C54 titanium digermanide, under biaxial strain of -2% in the (100) plane by PBEsol+DMFT -> calculated bandgap energy 0.00 eV; vs expt.: unstrained TiGe2 (Fddd): band gap = 0 eV (metallic, no gap)
CuPd₂Fe in P4/mmm, no. 123, uniaxially strained by -0.75% along [001] by PBEsol+DMFT -> calculated bandgap energy 0.00 eV
ZnIr₃ in P4/mmm, no. 123 by r2SCAN+SOC -> calculated bandgap energy 0.00 eV
ordered Cs₁.₅Rb₀.₅LiP in Pm, no. 6, uniaxially strained by -3% along [100] by hybrid DFT (HSE06) -> calculated bandgap energy 1.62 eV
Ti₃C in Immm, no. 71 by HSEsol -> calculated bandgap energy 0.00 eV
Ga₂Fe₂La in I4/mmm, no. 139 by hybrid DFT (HSE06) -> calculated bandgap energy 0.00 eV
MgPb₃S₄ in R3̄m, no. 166 by HSEsol+SOC -> calculated bandgap energy 0.39 eV
ordered Sc₀.₅In₀.₂₅Ga₀.₂₅N in P3m1, no. 156, uniaxially strained by +1.6% along [0001] by DFT (PBEsol) -> calculated bandgap energy 1.38 eV